PET-OMat-S (machine-learned potential) predicts that Se_Cl (6-fold site) in Cs2ScCl5 (cesium scandium chloride) in P4/mmm (sublattice concentration 1/20) has a substitution energy of 2.95 eV.